Compound	Case	Functional	Remark	Result
amorphous SiO2 with a surface F coverage of 4.1 nm⁻²	etch step (*O)SiF3 + HF(g) + H2O(g) → *OH + H2O(g) + SiF4(g) (HF breaking the last Si-O back bond, with H2O as the proton's relay; once the site has reacted with 1 HF), at the Si atom initially coordinated to three F at 1.56, 1.57 and 1.57 Å and one O at 1.61 Å, breaking the 1.61 Å bond, 1.45 nm² supercell	rev-vdW-DF2//r2SCAN+rVV10	r2SCAN+rVV10 missed its lab check on barriers; one patch of a glass that a learned potential made; one site of one small amorphous model; the saddle may be that of another motion; the surface is metastable, as it has a lower form	activation energy Ea with respect to the adsorbed reactant state 0.48 eV; E(TS) − E(separated reactants) -0.42 eV; reverse barrier from the adsorbed products 0.70 eV; maximum energy increase from any state to any later state along the reaction path, counting desorption 0.88 eV
Si(111) with a monolayer of H (one on each outermost Si atom)	etch step (*Si)GeH2(OH) + H(g) → *Si• + GeH3(OH)(g) (H• breaking the last Ge-Si back bond, from the Ge side), in-plane cell area of 1.15 nm²	HSE06-D3(BJ)//r2SCAN+rVV10 with a ωB97M-V cluster correction	r2SCAN+rVV10 missed its lab check on barriers; a lower path may exist; for an etchant aimed at that atom, though a free one may go elsewhere; semilocal DFT tends to lower or remove radicals' barriers	activation energy Ea with respect to the adsorbed reactant state 0.24 eV; E(TS) − E(separated reactants) 0.26 eV; reverse barrier from the adsorbed products 1.30 eV; maximum energy increase from any state to any later state along the reaction path, counting desorption 0.31 eV
dimerized Ge(100)-(2×1), θ(H) = 1 ML, one H on every dimer atom	reaction Ge-H* + SiH2(NEt2)2 → Ge-NEt2* + SiH3(NEt2) (ligand's swap with surface hydrogen), surface supercell of 1.28 nm²	rev-vdW-DF2//r2SCAN+rVV10	not checked against measurements; a lower path may exist	energy barrier measured from the adsorbed state 1.38 eV; apparent activation energy (TS relative to the separated reactants) 0.80 eV; reverse barrier from the adsorbed products 0.76 eV; energetic span δE, max(Ej − Ei) with state j after state i, desorption included 1.38 eV